{"compound": "BaSr2Ge3S9", "space_group": "P-1", "method": "r2SCAN+rVV10", "elastic stiffness constant C44 [GPa]": 15.9, "elastic stiffness constant C55 [GPa]": 16.6, "elastic stiffness constant C66 [GPa]": 19.1, "elastic stiffness constant C14 [GPa]": 2.2, "elastic stiffness constant C15 [GPa]": 4.9, "elastic stiffness constant C16 [GPa]": 7.1}